Computed values

[HSE06+D3(BJ)] RhTeBr (P3m1), two-dimensional (2D) nanosheet, layer number N = 1 (remark: doubtful): ionisation energy = 6.17 eV
[HSE06] stannite HgCu2GeTe4 (I-42m), (100) facet, 12.3 Å thick: ionisation energy = 4.96 eV
[r2SCAN+rVV10] TlCdSbBr6 (P312), (11-20) surface, 7.1 Å film: ionisation energy = 6.98 eV
[r2SCAN+D3(BJ)] CuP2BiSe6 (R-3), sheet, 2 layers: ionisation energy = 5.64 eV
[r2SCAN+D3(BJ)-ATM] HfCu2S3 (P21/m), (100) facet, 18.1 Å thick: ionisation energy = 5.04 eV
[LDA] LaNaSe2 (R-3m), (10-10) facet, 12.5 Å thick: ionisation energy = 4.85 eV
[mBEEF] Bi2MgBa2 (Cmc21), (110) facet, 19.2 Å thick: ionisation energy = 3.00 eV
[sX-LDA] BaCu2HfSe4 (I222), (100) surface, 12.6 Å film: ionisation energy = 6.15 eV
[r2SCAN] HfAg2Cl6, two-dimensional (2D) nanosheet: ionisation energy = 7.12 eV
[PBEsol] SnGeSi4 (I-4m2), (100) facet, film thickness: 4.0 Å, termination: H: ionisation energy = 4.73 eV
[HISS] ordered K0.5Na0.5CuTe (P-3m1), (11-20) facet, 11.0 Å thick: ionisation energy = 4.96 eV
[r2SCAN+D3(BJ)] SnZrSe4 (Cmc21), two-dimensional (2D) nanosheet, 2-layer: ionisation energy = 5.09 eV